DFT results

| Crystal | Space group | Functional | E_f [eV per atom] |
|---|---|---|---|
| orthorhombic Ti3GeO8 | #71 | PBE | -2.66 |